tetragonal Y2ScPt9 (P4/mmm, no. 123) by r²SCAN → shortest Pt–Pt bond length 2.80 Å, nearest-neighbour bond length d(Sc–Pt) 2.80 Å, nearest-neighbour bond length d(Y–Pt) 2.87 Å
tetragonal ScZrTe2 (P4mm, no. 99) by r2SCAN+rVV10 → nearest-neighbour bond length d(Sc–Te) 2.91 Å, nearest-neighbour bond length d(Zr–Te) 2.93 Å